Calculated properties

At the PBEsol level, the Σ21 (111) twist grain boundary in diamond-cubic Si (remark: from thin grains and few k-points, so it can be tenths of an eV off) shows a highest filled level measured from the bulk valence band maximum of 0.01 eV and a lowest unoccupied level minus the bulk CBM of 0.20 eV.
According to r²SCAN, the Σ13 (320)[001] symmetric tilt grain boundary in rock-salt MgO (remark: from thin grains and few k-points, so it can be tenths of an eV off) has a highest filled level measured from the bulk valence band maximum of 0.32 eV and a lowest unoccupied level minus the bulk CBM of -1.03 eV.